We ran transition-state theory on r2SCAN+rVV10 on tetrakis(dimethylamido)hafnium adsorbed on a full inhibitor layer of imidazole (bound by imidazole + OH* → C3H3N2* + H2O; 3.3 per nm²) on a-HfO2 slab with 6.7 surface OH per nm² (1.19 nm² cell, gas at 10 Pa) (remark: not checked against measurements; one patch of a glass that a learned potential made; with estimated vibrations) and found that its log10(equilibrium coverage) of the molecularly adsorbed species at 250 °C, as a fraction of sites and with reactions neglected is -4.3.